DFT results

According to DFT-LDA, InAlSb2 (space group P-4m2) has an average volume per atom of 31 Å^3/atom.

According to GGA-PBEsol, Pt3BaB2 (space group P6/mmm) (at the lattice parameters of BaRh3B2) has a computed band gap of 0.0 eV.